When CaZrO<sub>3</sub> (calcium zirconate) [R-3c] is calculated with MACE-MPA-0+D3(BJ) (machine-learned potential), the lowest Γ-point phonon frequency excluding acoustic modes (imaginary reported as negative) is -134.5 cm^-1.

We ran MS2 on FeIr<sub>2</sub>Cd<sub>3</sub> [P4/mmm] (same cell size and shape as FeIr<sub>2</sub>Al<sub>3</sub>) and found that its magnetization M is 0.4 μB per atom.

We ran DFT-PBEsol on HfGe<sub>5</sub>N<sub>8</sub> [I-4] (remark: doubtful: the cell and its end members may not have kept one structure) and found that its Hf<sub>3</sub>N<sub>4</sub>–Ge<sub>3</sub>N<sub>4</sub> mixing energy (I-43d endmembers as reference) is 88.39 meV per atom.

When TiMoAlN [P-6m2] is calculated with DFT-PBEsol, the formation energy per atom is -0.8 eV per atom.

When In<sub>4</sub>PAsSb<sub>2</sub> [Pmm2] is calculated with DFT-r2SCAN, the lowest Γ-point phonon frequency excluding acoustic modes (imaginary reported as negative) is 37.01 cm^-1.

We ran r²SCAN+D4 on Ba2Ca2SbTe2Cl [I4/mmm] (remark: doubtful: it includes the strain energy of another functional's geometry) and found that its formation energy per atom is -1.9 eV per atom.

We ran DFT-PBEsol on SrLaAuSTe<sub>2</sub> [Cmcm] (ε<sub>biax</sub> = -1.6% in the (001) plane) and found that its mean atomic volume is 27 Å³/atom.

We ran DFT-HSE06 on Sc<sub>2</sub>PBi [P6<sub>3</sub>/mmc] (ε<sub>biax</sub> = +0.5% in the (11-20) plane) (remark: without LO-TO splitting) and found that its top zone-centre optical mode is 291 cm^-1.

When NaIrF6 [R-3] is calculated with SCAN+rVV10, the magnetization M is 0.2 μB per atom.

When Ba<sub>4</sub>SSe<sub>3</sub> [P4/mmm] is calculated with DFT-HSE06, the calculated energy band gap is 2.9 eV.

We ran DFT-HSE06 on Fe4Co2Al3Si3 [Imm2] and found that its compression modulus is 249 GPa.

When AgInC4N4 [P-43m] is calculated with vdW-DF3-opt2, the Hill shear modulus is 0.71 GPa, the polycrystalline Young's modulus (Hill) is 2.11 GPa, the elastic stiffness constant C<sub>11</sub> is 31.03 GPa, the elastic stiffness constant C<sub>12</sub> is 30.23 GPa and the elastic stiffness constant C<sub>44</sub> is 1.04 GPa.